Computed values

r2SCAN-D4/SMD//B3LYP-D4 with 12 explicit outer waters gives the formation of neutral [PO(OH)$_{3}$] and H⁺ from the [P(OH)$_{4}$]⁺ cation in water (remark: the same calculation in ωB97M-V/SMD missed its lab check; the method's mean absolute error on like measurements is 2.6 log units; a structure keeps a stray imaginary mode; a species often fell apart among outer waters) a pKa (25 °C) of 0.3. PBE0-D3(BJ)/SMD//B3LYP-D4 with 12 explicit outer waters gives the formation of neutral [Ru(C$_{6}$H$_{4}$O$_{2}$)(OH)(H$_{2}$O)$_{3}$] and H⁺ from the [Ru(C$_{6}$H$_{4}$O$_{2}$)(H$_{2}$O)$_{4}$]⁺ cation in water (ligand, in any protonation state: catecholate) (remark: the same calculation in ωB97M-V/SMD missed its lab check; the method's mean absolute error on like measurements is 2.2 log units) a pKa (25 °C) of 3.0. PBE0-D3(BJ)/SMD//B3LYP-D4 with 12 explicit outer waters predicts that the formation of neutral [Zn(C$_{2}$O$_{4}$)(H$_{2}$O)$_{4}$] and H⁺ from the [Zn(C$_{2}$HO$_{4}$)(H$_{2}$O)$_{4}$]⁺ cation in water (ligand, in any protonation state: oxalate) (remark: the same calculation in ωB97M-V/SMD missed its lab check; the method's mean absolute error on like measurements is 2.2 log units) has a pKa (25 °C) of -0.1. ωB97M-V/SMD//B3LYP-D4 with 12 explicit outer waters predicts that the deprotonation of [Sn(C$_{3}$H$_{4}$N$_{2}$)(H$_{2}$O)$_{3}$]²⁺ in water to give [Sn(C$_{3}$H$_{4}$N$_{2}$)(OH)(H$_{2}$O)$_{2}$]⁺ and H⁺ (ligand, in any protonation state: pyrazole) (remark: this method missed its lab check; the method's mean absolute error on like measurements is 1.6 log units) has a pKa (25 °C) of 1.9 and a standard Gibbs free energy of reaction at 25 °C of 11.0 kJ mol⁻¹. ωB97M-V/SMD//B3LYP-D4 with 12 explicit outer waters predicts that the aqueous equilibrium CH3N4⁺ ⇌ CH2N4 + H⁺ (ligand, in any protonation state: tetrazolate) (remark: the method's mean absolute error on like measurements is 1.1 log units) has a pKa (25 °C) of -1.7 and a standard Gibbs free energy of reaction at 25 °C of -9.9 kJ mol⁻¹. ωB97M-V/SMD//B3LYP-D4 with 12 explicit outer waters gives the deprotonation of [Zn(C$_{2}$H$_{8}$N$_{2}$)(H$_{2}$O)$_{4}$]²⁺ in water to give [Zn(C$_{2}$H$_{8}$N$_{2}$)(OH)(H$_{2}$O)$_{3}$]⁺ and H⁺ (ligand, in any protonation state: ethylenediamine) (remark: this method missed its lab check; the method's mean absolute error on like measurements is 1.6 log units) a pKa (25 °C) of 9.9 and a standard Gibbs free energy of reaction at 25 °C of 56.7 kJ mol⁻¹. PBE0-D3(BJ)/SMD//B3LYP-D4 with no outer waters and a literature proton hydration energy gives the formation of neutral [VOF$_{2}$(OH)(H$_{2}$O)$_{2}$] and H⁺ from the [VOF$_{2}$(H$_{2}$O)$_{3}$]⁺ cation in water (remark: the same calculation in ωB97M-V/SMD missed its lab check; the method's mean absolute error on like measurements is 4.1 log units) a pKa (25 °C) of -9.5. ωB97M-V/SMD//B3LYP-D4 with no outer waters and a literature proton hydration energy gives the aqueous equilibrium C4H4O5²⁻ ⇌ C4H3O5³⁻ + H⁺ (ligand, in any protonation state: L-malate) (remark: this method missed its lab check; the method's mean absolute error on like measurements is 3.0 log units) a pKa (25 °C) of 26.8 and a standard Gibbs free energy of reaction at 25 °C of 153.2 kJ mol⁻¹. PBE0-D3(BJ)/SMD//B3LYP-D4 with 12 explicit outer waters predicts that the formation of neutral [Ca(HO$_{2}$)(OH)(H$_{2}$O)$_{5}$] and H⁺ from the [Ca(HO$_{2}$)(H$_{2}$O)$_{6}$]⁺ cation in water (ligand, in any protonation state: peroxide) (remark: the same calculation in ωB97M-V/SMD missed its lab check; the method's mean absolute error on like measurements is 2.2 log units) has a pKa (25 °C) of 10.2. r2SCAN-D4/SMD//B3LYP-D4 with 12 explicit outer waters predicts that the dissociation of aqueous [ZrCl(OH)$_{3}$(H$_{2}$O)$_{2}$] into H⁺ and [ZrCl(OH)$_{4}$(H$_{2}$O)]⁻ (remark: the same calculation in ωB97M-V/SMD missed its lab check; the method's mean absolute error on like measurements is 2.6 log units; a species may have a lower form) has a pKa (25 °C) of 4.3. DLPNO-CCSD(T)/CBS//B3LYP-D4 plus ωB97M-V/SMD solvation with no outer waters and a literature proton hydration energy gives the aqueous equilibrium [RuO2(OH)(H2O)2]⁺ ⇌ [RuO(OH)4] + H⁺ (remark: the same calculation in ωB97M-V/SMD missed its lab check; the method's mean absolute error on like measurements is 4.4 log units; a closed shell was kept, though an open one is lower) a pKa (25 °C) of -2.6. PBE0-D3(BJ)/SMD//B3LYP-D4 with 12 explicit outer waters gives H⁺ release from [Ge(H$_{2}$O)$_{4}$]²⁺ yielding [Ge(OH)(H$_{2}$O)$_{2}$]⁺ + H$_{2}$O in water (remark: the same calculation in ωB97M-V/SMD missed its lab check; the method's mean absolute error on like measurements is 2.2 log units) a pKa (25 °C) of -2.8. DLPNO-CCSD(T)/CBS//B3LYP-D4 plus ωB97M-V/SMD solvation with no outer waters and a literature proton hydration energy gives the dissociation of aqueous [SbF(OH)$_{2}$(H$_{2}$O)] into H⁺ and [SbF(OH)$_{3}$]⁻ (remark: the same calculation in ωB97M-V/SMD missed its lab check; the method's mean absolute error on like measurements is 4.4 log units) a pKa (25 °C) of 11.2. LC-ωPBE-D3(BJ)/SMD//B3LYP-D4 with no outer waters and a literature proton hydration energy predicts that the dissociation of aqueous [Fe(C$_{6}$H$_{5}$O$_{7}$)(H$_{2}$O)$_{3}$] into H⁺ and [Fe(C$_{6}$H$_{5}$O$_{7}$)(OH)(H$_{2}$O)$_{2}$]⁻ (ligand, in any protonation state: citrate) (remark: the same calculation in ωB97M-V/SMD missed its lab check; the method's mean absolute error on like measurements is 4.1 log units) has a pKa (25 °C) of 5.1. LC-ωPBE-D3(BJ)/SMD//B3LYP-D4 with no outer waters and a literature proton hydration energy gives the aqueous equilibrium [Si(H2SiO4)(OH)3]⁻ ⇌ [SiO(H2SiO4)(OH)2]²⁻ + H⁺ (ligand, in any protonation state: silicate) (remark: the same calculation in ωB97M-V/SMD missed its lab check; the method's mean absolute error on like measurements is 4.1 log units) a pKa (25 °C) of 17.9. DLPNO-CCSD(T)/CBS//B3LYP-D4 plus ωB97M-V/SMD solvation with no outer waters and a literature proton hydration energy gives the dissociation of aqueous [MoOF$_{4}$(HF)] into H⁺ and [MoOF$_{5}$]⁻ (remark: the same calculation in ωB97M-V/SMD missed its lab check; the method's mean absolute error on like measurements is 4.4 log units) a pKa (25 °C) of -11.4. DLPNO-CCSD(T)/CBS//B3LYP-D4 plus ωB97M-V/SMD solvation with no outer waters and a literature proton hydration energy gives the deprotonation of [Ti(H$_{3}$SiO$_{4}$)(OH)(H$_{2}$O)$_{4}$]²⁺ in water to give [Ti(H$_{3}$SiO$_{4}$)(OH)$_{2}$(H$_{2}$O)$_{3}$]⁺ and H⁺ (ligand, in any protonation state: silicate) (remark: the same calculation in ωB97M-V/SMD missed its lab check; the method's mean absolute error on like measurements is 4.4 log units) a pKa (25 °C) of -5.0. r2SCAN-D4/SMD//B3LYP-D4 with 12 explicit outer waters gives [Hf(OH)(H$_{2}$O)$_{7}$]³⁺(aq) ⇌ [Hf(OH)$_{2}$(H$_{2}$O)$_{6}$]²⁺(aq) + H⁺(aq) (remark: the same calculation in ωB97M-V/SMD missed its lab check; the method's mean absolute error on like measurements is 2.6 log units) a pKa (25 °C) of 0.3. PBE0-D3(BJ)/SMD//B3LYP-D4 with 12 explicit outer waters predicts that the formation of neutral [VO$_{2}$(H$_{2}$PO$_{4}$)(H$_{2}$O)$_{3}$] and H⁺ from the [VO$_{2}$(H$_{3}$PO$_{4}$)(H$_{2}$O)$_{3}$]⁺ cation in water (ligand, in any protonation state: phosphate) (remark: the same calculation in ωB97M-V/SMD missed its lab check; the method's mean absolute error on like measurements is 2.2 log units; a species often fell apart among outer waters) has a pKa (25 °C) of -2.4. PBE0-D3(BJ)/SMD//B3LYP-D4 with no outer waters and a literature proton hydration energy gives the formation of neutral [VOF$_{3}$(H$_{2}$O)$_{2}$] and H⁺ from the [VOF$_{2}$(HF)(H$_{2}$O)$_{2}$]⁺ cation in water (remark: the same calculation in ωB97M-V/SMD missed its lab check; the method's mean absolute error on like measurements is 4.1 log units) a pKa (25 °C) of -17.8. ωB97M-V/SMD//B3LYP-D4 with 12 explicit outer waters gives [In(C$_{3}$H$_{4}$N$_{2}$)(H$_{2}$O)$_{5}$]³⁺(aq) ⇌ [In(C$_{3}$H$_{4}$N$_{2}$)(OH)(H$_{2}$O)$_{4}$]²⁺(aq) + H⁺(aq) (ligand, in any protonation state: pyrazole) (remark: this method missed its lab check; the method's mean absolute error on like measurements is 1.6 log units; a structure keeps a stray imaginary mode) a pKa (25 °C) of 1.7 and a standard Gibbs free energy of reaction at 25 °C of 9.9 kJ mol⁻¹. LC-ωPBE-D3(BJ)/SMD//B3LYP-D4 with no outer waters and a literature proton hydration energy gives the reaction [Zn(C$_{6}$H$_{4}$O$_{2}$)(H$_{2}$O)$_{4}$] ⇌ [Zn(C$_{6}$H$_{4}$O$_{2}$)(OH)(H$_{2}$O)]⁻ + 2 H$_{2}$O + H⁺ in aqueous solution (ligand, in any protonation state: catecholate) (remark: the same calculation in ωB97M-V/SMD missed its lab check; the method's mean absolute error on like measurements is 4.1 log units) a pKa (25 °C) of 6.7. PBE0-D3(BJ)/SMD//B3LYP-D4 with no outer waters and a literature proton hydration energy predicts that the aqueous equilibrium [Ru(NH3)2(H2O)4]³⁺ ⇌ [Ru(NH3)2(OH)(H2O)3]²⁺ + H⁺ (remark: the same calculation in ωB97M-V/SMD missed its lab check; the method's mean absolute error on like measurements is 4.1 log units) has a pKa (25 °C) of -3.6. ωB97M-V/SMD//B3LYP-D4 with 12 explicit outer waters plus a DLPNO-CCSD(T) correction found without them predicts that the deprotonation of [Pt(NH$_{3}$)$_{2}$(H$_{2}$O)$_{2}$]²⁺ in water to give [Pt(NH$_{3}$)$_{2}$(OH)(H$_{2}$O)]⁺ and H⁺ (remark: the same calculation in ωB97M-V/SMD missed its lab check; the method's mean absolute error on like measurements is 1.9 log units) has a pKa (25 °C) of 4.1.